DFT results

At the r2SCAN+SOC level, Ba3Nb4O12 (Im-3m) (remark: doubtful: the k-mesh, or the interpolation on it, may be too coarse) shows a density of states within about 0.4 eV of the Fermi level of 0.179 states/eV per atom.
At the optB88-vdW level, the neutral Sb_Ga defect (next to 2 P and 2 Sb) in In₃Ga₃P₂Sb₄ (Cm) (supercell of 36 atoms) shows a density of states within about 0.4 eV of the Fermi level of 0.124 states/eV per atom.
According to v2-sregTM, the neutral V_Mg defect in MgCu₂SbS₄ (I-42m) (supercell of 32 atoms) has a density of states within about 0.4 eV of the Fermi level of 0.249 states/eV per atom.
According to r²SCAN, the Sb_Sn defect in RhSn₂ intermetallic (Fm-3m) (sublattice concentration 1/16) has a density of states within about 0.4 eV of the Fermi level of 0.342 states/eV per atom.
According to SOGGA, the neutral Se_Ag defect (site 1 of 2) in Ag₂CuAlSe₄ (silver copper aluminum selenide) (I-4) (supercell of 32 atoms) has a density of states within about 0.4 eV of the Fermi level of 0.553 states/eV per atom.
According to HISS, the Ni_Au defect in SrCa₂Au intermetallic (P4/mmm) (sublattice concentration 1/8) has a density of states within about 0.4 eV of the Fermi level of 0.728 states/eV per atom.
According to r²SCAN, the As_In defect in CsCl-type PdIn (sublattice concentration 1/16) has a density of states within about 0.4 eV of the Fermi level of 0.318 states/eV per atom.
According to r²SCAN, the neutral V_Sc defect in ScPdGa intermetallic (P-6m2) (supercell of 36 atoms) has a density of states within about 0.4 eV of the Fermi level of 0.583 states/eV per atom.
At the optB88-vdW level, the In_Zn defect in MgTiZn₂ intermetallic (P4/mmm) (sublattice concentration 1/16) shows a density of states within about 0.4 eV of the Fermi level of 0.593 states/eV per atom.
According to PBEsol, Hg substituting for Zn (site 2 of 2) in Zr4NiZn3 (P4/mmm) (1 in 12) has a density of states within about 0.4 eV of the Fermi level of 0.819 states/eV per atom.
According to r2SCAN+SOC, the Ag_Mg defect in MgScZnIn intermetallic (F-43m) (sublattice concentration 1/8) has a density of states within about 0.4 eV of the Fermi level of 0.342 states/eV per atom.
At the AM05 level, the neutral V_Al defect in Hf₆RuAl₂ intermetallic (P-62m) (supercell of 27 atoms) shows a density of states within about 0.4 eV of the Fermi level of 1.033 states/eV per atom.